{"compound": "InGaZnO4 in a low-density amorphous state at 5.24 g/cm³", "system": "Zn atom (bonded to 3 O; to 4 O without the defect; 1.60 Å from the defect) at an O vacancy holding one H (charge -1; as H on metal; the missing O was bonded to 1 In, 2 Ga and 1 Zn; nearest metals Zn at 1.6 Å, In at 2.0 Å, Ga at 2.3 Å, In at 3.2 Å and Ga at 3.4 Å)", "method": "r2SCAN", "remark": "not checked against measurements; a learned potential made the glass; it may ionize in a larger cell; metals trap two of the electrons, and in HSE06 such forms are almost never as stable as charge +1; without the cell's charged background, about 0.2 eV higher per unit of positive charge; with the core hole its sign may differ", "Zn 1s XPS binding energy shift (initial-state approximation) referenced to the mean of all Zn sites in the defect-free film [eV]": 0.37, "initial-state Zn 1s core-level shift (CLS) from the same atom's binding energy in the pristine structure [eV]": 0.76}